## Ca2SSe (P4/mmm), +0.75% biaxial strain in the (001) plane
DFT-r2SCAN results
lattice constant a: 4.152 Å
lattice constant c: 5.813 Å
density: 3.168 g/cm³
mean distance to the nearest neighbour: 2.906 Å
shortest distance from Ca to its first shell of neighbours: 2.906 Å
longest distance from Ca to its first shell of neighbours: 2.936 Å